Calculations on an ultrathin sheet of ordered Al<sub>0.5</sub>In<sub>0.25</sub>Ga<sub>0.25</sub>Se with PBE+D3(BJ) (remark: doubtful: it includes the strain energy of another functional's geometry) yield an E<sub>mix</sub> (reference: In<sub>3</sub>GaSe<sub>4</sub> and Al<sub>3</sub>GaSe<sub>4</sub> sheets of the same type) of -10.06 meV per atom. Calculations on an ultrathin sheet of ordered Al<sub>0.625</sub>In<sub>0.125</sub>Ga<sub>0.25</sub>Se with DFT-HSE06 (remark: doubtful: it includes the strain energy of another functional's geometry) yield an E<sub>mix</sub> (reference: In<sub>3</sub>GaSe<sub>4</sub> and Al<sub>3</sub>GaSe<sub>4</sub> sheets of the same type) of -5.404 meV per atom.